compound	space group	system	functional	remark	result	experiment
trigonal intermetallic InGaBi$_2$	P3m1, #156	-	PBE	-	N(E) within ~0.2 eV of E$_F$ 0.092 states/eV per atom	-
orthorhombic rubidium tin oxide Rb$_2$SnO$_2$	P2$_1$2$_1$2$_1$, #19	-	PBE	-	lowest zone-center optical phonon frequency (negative if imaginary) 27.45 cm⁻¹	-
orthorhombic intermetallic TiTaAl$_6$	Cmmm, #65	+1.5% equibiaxial strain in (010)	r²SCAN	-	a 5.487 Å; b 8.499 Å; cell length c 5.491 Å; volumetric mass density 5.067 g/cc; mean distance to the closest neighbouring atom 2.741 Å; shortest bond length from Ti to its first coordination sphere 2.744 Å	-
rhombohedral titanium palladium silicide TiPdSi$_4$	R$\bar{3}$m, #166	-	PET-OMat-S (machine-learned potential)	-	bulk modulus K 114 GPa	-
antiperovskite Ni$_3$ZnN	-	-	LDA	-	E$_{form}$ -0.32 eV per atom	-
NaCl-type CdS	-	-	CHGNet 0.3.0 (machine-learned potential)	-	bulk modulus K 75 GPa	CdS (P63mc): bulk modulus = 59 GPa
cubic intermetallic Be$_4$ReGa	F$\bar{4}$3m, #216	[111] axis strained uniaxially by +2%	PBEsol	-	a 6.179 Å; volumetric mass density 8.226 g/cc; mean distance to the closest neighbouring atom 2.259 Å; shortest bond length from Re to its first coordination sphere 2.531 Å; longest Re bond length in the first coordination shell 2.680 Å; average transverse strain -0.799 %	-
CsCl-type AgCl	-	-	revPBE	doubtful: it includes the strain energy of another functional's geometry	E − E$_{rocksalt}$ 149.6 meV atom⁻¹	-
hcp Ag	P6$_3$/mmc, #194	+0.75% equibiaxial strain in (0001)	LDA	-	N(E) within ~0.2 eV of E$_F$ 0.296 states/eV per atom; mean magnitude of the group velocity on the Fermi surface 13.07 10⁵ m/s	-
monoclinic hafnium titanium chromium nitride HfTiCr$_2$N$_4$	P2/m, #10	in the unit cell of HfTiV$_2$N$_4$	PBEsol	-	total magnetic moment per atom 0.52 μ_B/atom	-
KBiSn2O6	Amm2	-	SevenNet-l3i5 (machine-learned potential)	-	Hill-averaged shear modulus G$_H$ 66.82 GPa; polycrystalline Young's modulus (Hill) 167.8 GPa	-
cubic spinel CdCr$_2$O$_4$	-	spin-unpolarized	PBEsol	-	theoretical band gap 0.00 eV	-
EuPd2Sn2	P4/nmm	-0.75% biaxial strain in the (100) plane	PET-OMat-S (machine-learned potential)	-	strain energy E$_s$ 0.790 meV atom⁻¹; mean in-plane stress σ$_∥$ (positive = tensile) -0.728 GPa	-
monoclinic BiSbSe$_3$	Cm, #8	-	PBE+D3(BJ)	doubtful: the gap is so narrow that the bands may be inverted	m$_e$* 0.15 m_e	-
InAu7O4	C2/m	+2% biaxial strain in the (100) plane	TPSS	doubtful	hole effective mass (harmonic mean over directions) 1.293 m_e	-
InAlN2	P3m1	-	MACE-MPA-0 (machine-learned potential)	without LO-TO splitting	ω$_{max}$(Γ) 706 cm⁻¹	-
orthorhombic scandium aluminum nitride Sc$_3$AlN$_4$	Pmmm, #47	+1.5% equibiaxial strain in (100)	AM05	without LO-TO splitting	ω$_{max}$(Γ) 669 cm⁻¹	-
Pb2SO5	C2/m	-1% uniaxial strain along [010]	PBE	-	m$_e$* 0.58 m_e	-
hexagonal intermetallic Ag$_2$CuSn$_3$	P6$_3$/mmc, #194	-	MACE-MPA-0 (machine-learned potential)	-	E$_{form}$ 0.02 eV per atom	-
orthorhombic hafnium tin selenide HfSn$_3$Se$_8$	Cmmm, #65	-	PBEsol	-	cell volume per atom 25.2 Å^3/atom	-
tetragonal calcium cadmium oxide CaCdO$_2$	P4/mmm, #123	-	vdW-DF-cx	-	cell volume per atom 14.3 Å^3/atom	-
Ti4CN3	Pmmm	-	PBEsol	-	longest C bond length in the first coordination shell 2.128 Å	-
HgPSe3	C2/m	+1% biaxial strain in the (001) plane	PBE+D3(BJ)	-	strain energy E$_s$ 1.262 meV atom⁻¹; mean in-plane stress σ$_∥$ (positive = tensile) 0.823 GPa	-
rhombohedral lutetium gallium aluminum oxide LuGa$_2$AlO$_6$	R3, #146	R3 ordering, 23% unlike pairs	SevenNet-l3i5 (machine-learned potential)	-	E$_{rel}$ (reference: R3 ordering, 46% unlike pairs) -9.542 meV atom⁻¹	-